Simulation summary

## tetragonal MgAlCH in P4/mmm, ε_[110] = -0.75%, uniaxial
DFT (PBEsol) results
remark: without LO-TO splitting
highest Γ-point phonon frequency: 930 cm⁻¹

## orthorhombic Eu3MoC7 in Cmcm
PBE+U results
net magnetic moment μ: 1.91 μ_B/atom

## orthorhombic Hf2TiNbN4 in Cmmm, +1% (001) biaxial strain
SevenNet-0 (machine-learned potential) results
volume per atom: 11.2 A^3/atom

## trigonal Pb2CaI6 in P3m1, +1.5% (0001) biaxial strain, out-of-plane dimension fixed
DFT-LDA results
theoretical band gap Eg: 2.07 eV